Computed values

r²SCAN run on ScZr2Pd (I4/mmm) finished: electrons per atom (filled shells, Sc 3d) = 1.7, band centre from the Fermi level (filled shells, Sc 3d) = -1.65 eV, electrons per atom (filled shells, Zr 4d) = 3.2, band centre from the Fermi level (filled shells, Zr 4d) = -1.33 eV, electrons per atom (filled shells, Pd 4d) = 9.2, band centre from the Fermi level (filled shells, Pd 4d) = -3.75 eV
r²SCAN run on LaFeGa3 (Pm-3m) finished: electrons per atom (filled shells, Ga 4s) = 1.2, band centre from the Fermi level (filled shells, Ga 4s) = -6.34 eV, electrons per atom (filled shells, Ga 4p) = 2.0, band centre from the Fermi level (filled shells, Ga 4p) = -2.81 eV
r²SCAN run on FePt6Ag (P4/mmm) finished: electrons per atom (filled shells, Fe 3d) = 6.4, band centre from the Fermi level (filled shells, Fe 3d) = -4.11 eV, electrons per atom (filled shells, Pt 5d) = 9.0, band centre from the Fermi level (filled shells, Pt 5d) = -3.35 eV, electrons per atom (filled shells, Ag 4d) = 9.8, band centre from the Fermi level (filled shells, Ag 4d) = -4.48 eV
r²SCAN run on Ti3Bi2 (R-3m) finished: electrons per atom (filled shells, Ti 3d) = 3.0, band centre from the Fermi level (filled shells, Ti 3d) = -1.36 eV, electrons per atom (filled shells, Bi 6s) = 1.7, band centre from the Fermi level (filled shells, Bi 6s) = -11.41 eV, electrons per atom (filled shells, Bi 6p) = 3.6, band centre from the Fermi level (filled shells, Bi 6p) = -3.18 eV
r2SCAN+rVV10 run on TlIF (P21/c) finished: electrons per atom (filled shells, F 2p) = 5.6, band centre from the valence band top (filled shells, F 2p) = -2.99 eV
r2SCAN+U run on K4Cu3CdF12 (Im-3m) finished: electrons per atom (filled shells, K 3p) = 6.0, band centre from the valence band top (filled shells, K 3p) = -12.17 eV, electrons per atom (filled shells, Cu 3d) = 9.1, band centre from the valence band top (filled shells, Cu 3d) = -3.96 eV, electrons per atom (filled shells, Cd 4d) = 9.9, band centre from the valence band top (filled shells, Cd 4d) = -7.49 eV
r2SCAN+rVV10 run on C20H8N2S4 (P21/c) finished: electrons per atom (filled shells, C 2p) = 2.7, band centre from the valence band top (filled shells, C 2p) = -5.08 eV, electrons per atom (filled shells, H 1s) = 0.7, band centre from the valence band top (filled shells, H 1s) = -6.63 eV, electrons per atom (filled shells, N 2p) = 3.5, band centre from the valence band top (filled shells, N 2p) = -3.97 eV
r²SCAN run on SrIn2Sn2 (P-3m1) finished: electrons per atom (filled shells, Sn 5p) = 3.2, band centre from the Fermi level (filled shells, Sn 5p) = -2.35 eV
r²SCAN run on Y2AlSi (P21/m) finished: electrons per atom (filled shells, Y 4d) = 2.1, band centre from the Fermi level (filled shells, Y 4d) = -1.66 eV, electrons per atom (filled shells, Al 3p) = 2.3, band centre from the Fermi level (filled shells, Al 3p) = -2.15 eV, electrons per atom (filled shells, Si 3p) = 3.1, band centre from the Fermi level (filled shells, Si 3p) = -2.53 eV
r²SCAN run on V3NiIr2Ga2Al (Amm2) finished: electrons per atom (filled shells, Ga 4s) = 1.1, band centre from the Fermi level (filled shells, Ga 4s) = -7.59 eV, electrons per atom (filled shells, Ga 4p) = 2.5, band centre from the Fermi level (filled shells, Ga 4p) = -3.96 eV, electrons per atom (filled shells, Al 3p) = 2.4, band centre from the Fermi level (filled shells, Al 3p) = -3.89 eV
r²SCAN run on Rh3Zn2Ge (P-3m1) finished: electrons per atom (filled shells, Rh 4d) = 8.6, band centre from the Fermi level (filled shells, Rh 4d) = -2.66 eV, electrons per atom (filled shells, Zn 3d) = 10, band centre from the Fermi level (filled shells, Zn 3d) = -7.33 eV, electrons per atom (filled shells, Ge 4s) = 1.4, band centre from the Fermi level (filled shells, Ge 4s) = -9.97 eV
r²SCAN run on V6SiP (Pm-3) finished: electrons per atom (filled shells, V 3d) = 4.1, band centre from the Fermi level (filled shells, V 3d) = -1.55 eV, electrons per atom (filled shells, Si 3p) = 3.2, band centre from the Fermi level (filled shells, Si 3p) = -3.52 eV, electrons per atom (filled shells, P 3p) = 3.8, band centre from the Fermi level (filled shells, P 3p) = -4.83 eV
r2SCAN+rVV10 run on SrCaPd (P21/m) finished: electrons per atom (filled shells, Pd 4d) = 9.7, band centre from the Fermi level (filled shells, Pd 4d) = -2.90 eV
r²SCAN run on magnesium arsenate (Cmce) finished: electrons per atom (filled shells, As 4s) = 0.5, band centre from the valence band top (filled shells, As 4s) = -8.64 eV, electrons per atom (filled shells, As 4p) = 1.2, band centre from the valence band top (filled shells, As 4p) = -4.96 eV, electrons per atom (filled shells, O 2p) = 5.2, band centre from the valence band top (filled shells, O 2p) = -2.53 eV
r2SCAN+rVV10 run on technetium trichloride (R-3m) finished: electrons per atom (filled shells, Tc 4d) = 5.4, band centre from the valence band top (filled shells, Tc 4d) = -3.23 eV, electrons per atom (filled shells, Cl 3p) = 5.3, band centre from the valence band top (filled shells, Cl 3p) = -3.07 eV
r²SCAN run on pyrite-type GeN2 (Pa-3) finished: electrons per atom (filled shells, Ge 4s) = 0.9, band centre from the valence band top (filled shells, Ge 4s) = -9.95 eV, electrons per atom (filled shells, Ge 4p) = 1.3, band centre from the valence band top (filled shells, Ge 4p) = -5.84 eV, electrons per atom (filled shells, N 2p) = 3.7, band centre from the valence band top (filled shells, N 2p) = -5.20 eV
r²SCAN run on VCoSi (F-43m) finished: electrons per atom (filled shells, V 3d) = 3.9, band centre from the valence band top (filled shells, V 3d) = -1.60 eV, electrons per atom (filled shells, Co 3d) = 7.9, band centre from the valence band top (filled shells, Co 3d) = -1.96 eV, electrons per atom (filled shells, Si 3p) = 3.2, band centre from the valence band top (filled shells, Si 3p) = -2.93 eV
r2SCAN+U run on RaPuO4(OH)·H2O (P-1) finished: electrons per atom (filled shells, H 1s) = 0.3, band centre from the valence band top (filled shells, H 1s) = -6.32 eV
r²SCAN run on Zr4Mo2Ga3C3 (C2/c) finished: electrons per atom (filled shells, Ga 4p) = 2.2, band centre from the Fermi level (filled shells, Ga 4p) = -2.92 eV, electrons per atom (filled shells, C 2p) = 3.2, band centre from the Fermi level (filled shells, C 2p) = -4.24 eV
r²SCAN run on Cd2OSe (Cmc21) finished: electrons per atom (filled shells, Cd 4d) = 9.9, band centre from the Fermi level (filled shells, Cd 4d) = -7.93 eV, electrons per atom (filled shells, O 2p) = 5.3, band centre from the Fermi level (filled shells, O 2p) = -2.91 eV, electrons per atom (filled shells, Se 4p) = 5.2, band centre from the Fermi level (filled shells, Se 4p) = -2.21 eV
r²SCAN run on Na3IO4 (Pmn21) finished: electrons per atom (filled shells, I 5p) = 2.3, band centre from the valence band top (filled shells, I 5p) = -5.58 eV, electrons per atom (filled shells, O 2p) = 5.1, band centre from the valence band top (filled shells, O 2p) = -2.44 eV
r²SCAN run on VPd4Au (Pmmm) finished: electrons per atom (filled shells, V 3d) = 3.7, band centre from the Fermi level (filled shells, V 3d) = -1.92 eV, electrons per atom (filled shells, Pd 4d) = 9.3, band centre from the Fermi level (filled shells, Pd 4d) = -2.83 eV, electrons per atom (filled shells, Au 5d) = 9.7, band centre from the Fermi level (filled shells, Au 5d) = -4.26 eV
r²SCAN run on Zr5Ga2Se2 (Cmce) finished: electrons per atom (filled shells, Se 4p) = 4.4, band centre from the Fermi level (filled shells, Se 4p) = -5.34 eV
r²SCAN run on Zr2Rh2In (P4/mbm) finished: electrons per atom (filled shells, In 5p) = 2.3, band centre from the Fermi level (filled shells, In 5p) = -2.79 eV